First-principles data

When the reaction Co(tmeda)Cl2* → Co(CH3N(CH2)CH2CH2N(CH3)CH3)Cl2* + H* on Co/Si-terminated CoSi(100) precovered with 2.6 N(CH3)2 per nm² (1.56 nm² cell, tmeda: tetramethylethylenediamine) is calculated with RPBE//rev-vdW-DF2 (remark: the barrier may be far too high, as the path may not begin at the reactant's lowest pose; any barrier to entering the layer is left out), the transition-state level on the energy profile, with the gas-phase reactant as zero is 2.94 eV. When the surface reaction WO2Cl2_ad → WO2Cl_ad + Cl_ad on Si-terminated WSi2(112) (tetragonal phase) in the presence of 5.6 coadsorbed I per nm² (lateral cell area: 1.24 nm²) is calculated with r2SCAN+rVV10//rev-vdW-DF2 (remark: the same calculation in rev-vdW-DF2 missed its lab check on clean surfaces' barriers; the saddle has no imaginary mode on a rigid slab; the surface itself rearranges; counts from the reactant's rearranged layer; the top may be too high, as its layer is in a higher form than the reactant's; may include a further rebuilding of the surface), the transition-state level on the energy profile, with the gas-phase reactant as zero is -1.14 eV and the ΔETS relative to the clean surface (gas-phase reference for both) is 1.41 eV. We ran rev-vdW-DF2 on the reaction MoH2(EtCp)2* → MoH(EtCp)2* + H* on Mo(110) precovered with 9.1 NH per nm² (lateral cell area: 1.75 nm²) (remark: this method missed its lab check on clean surfaces' barriers; the layer has a lower arrangement that the search missed; the barrier may be far too high, as the path may not begin at the reactant's lowest pose) and found that its transition-state level on the energy profile, with the gas-phase reactant as zero is -2.07 eV and its ΔETS relative to the clean surface (gas-phase reference for both) is 2.55 eV. We ran optB88-vdW//rev-vdW-DF2 on N2H4* → 2 NH2* on Cp-precovered Ru(10-15) (1.8 Cp/nm²) (lateral cell area: 1.69 nm²) (remark: the same calculation in rev-vdW-DF2 missed its lab check on clean surfaces' barriers; any barrier to entering the layer is left out) and found that its transition-state level on the energy profile, with the gas-phase reactant as zero is -1.47 eV. When CH3CH2OH* → CH3CH2O* + H* on Rh(111) already carrying 3.0 × 10¹⁴ PF3/cm² (lateral cell area: 1.01 nm²) is calculated with r2SCAN+rVV10//rev-vdW-DF2 (remark: the same calculation in rev-vdW-DF2 missed its lab check on clean surfaces' barriers; any barrier to entering the layer is left out; the slab's lower magnetic state isn't used), the transition-state level on the energy profile, with the gas-phase reactant as zero is -0.17 eV. When the reaction Ni(CH2CHCH2)(Cp)* → Ni(CH2CHCH)(Cp)* + H* on Ni/Si-terminated NiSi(111) precovered with 3.5 CH3 per nm² (1.16 nm² cell) is calculated with rev-vdW-DF2 (remark: this method missed its lab check on clean surfaces' barriers; the layer rearranges into a higher form than its reference, and a lower one may exist; DFT didn't follow the whole path), the transition-state level on the energy profile, with the gas-phase reactant as zero is -0.24 eV. When the elementary step AlH(CH3)2* → Al(CH3)2* + H* on Al3Ti(110) (Al termination) with N(CH3)2 pre-adsorbed at 3.6 per nm² (lateral cell area: 1.4 nm²) is calculated with rev-vdW-DF2 (remark: this method missed its lab check on clean surfaces' barriers; the layer rearranges into a higher form than its reference, and a lower one may exist; any barrier to entering the layer is left out; only an estimate, as no saddle converged), the transition-state level on the energy profile, with the gas-phase reactant as zero is -1.14 eV. We ran RPBE//rev-vdW-DF2 on ScBr3* → ScBr2* + Br* on Al/Sc-terminated Al3Sc(111) with 3.4 preadsorbed CH3CH(CH2)CH3 per nm² (lateral cell area: 1.16 nm²) (remark: the barrier may be too high, as the path starts above the reactants' lowest state; the saddle has no imaginary mode on a rigid slab; the layer rearranges into a higher form than its reference, and a lower one may exist; any barrier to entering the layer is left out) and found that its transition-state level on the energy profile, with the gas-phase reactant as zero is 1.60 eV.